Simulation summary

PBE+U gives NaCaNiF6 in P-31c a magnetic moment of 0.33 μB/atom.

GGA-PBEsol gives CaCo2P2 in I4/mmm a magnetic moment of 0.21 μB/atom.

GGA-PBEsol gives Cr3SiO8 in Pmmm a magnetic moment of 0.50 μB/atom.

r²SCAN predicts that Fe4Pd in R-3m has a magnetic moment of 2.39 μB/atom.

r²SCAN gives MnInF5 in Cmcm a magnetic moment of 0.00 μB/atom.

LDA gives MnFePdNi in P4mm (+1.12% shear strain between [100] and [001]) a magnetic moment of 1.82 μB/atom.

LDA predicts that CoRu in R-3m (on the lattice of CoFe) has a magnetic moment of 0.00 μB/atom.

LDA predicts that Co4GaGe3 in R3 has a magnetic moment of 0.08 μB/atom.